First-principles data

With r2SCAN+rVV10, we obtain for an unsupported 6-cation-layer Hf0.5Zr0.5O2 (001) slab cleaved from the monoclinic P21/c phase (Hf and Zr in alternate planes, 2×1 cell, bare, doped with 1 La for Hf and 1 F for O per 53 Å² cell, dopants in the middle layers) (remark: not checked against measurements) a solution energy of La taking up hexagonal La2O3 and HF and giving off monoclinic HfO2 and H2O of -0.613 eV per La.